According to rev-vdW-DF2, the band of the N-C stretch of CH3 bonded to N (mixed with the C-C stretch of CH3 bonded to C; 2 modes per cell) at the reacting site after the step O-H* + O-Hf(NEtMe)3* → (O)2Hf(NEtMe)2* + HNEtMe (earlier: Hf(NEtMe)4 binds at O-H and loses NEtMe as HNEtMe) on amorphous SiO₂ with 4.1 OH/nm² (1.5 nm² cell) (remark: one small patch, and a learned potential made the glass; the product may have lower forms) has a mean length of the bonds involved in the stretch of 1.461 angstrom.

At the rev-vdW-DF2 level, the band of the Si-Cl stretch of Cl bonded to Si (mixed with the motion of the slab's own bonds; one mode per cell) at the reacting site before the step Cl* + H* → HCl(g) (at two bonded surface atoms (Si-Cl and Si-H)) on otherwise H-passivated (110) surface of Si (1.3 nm² cell) shows a mean length of the bonds involved in the stretch of 2.109 angstrom.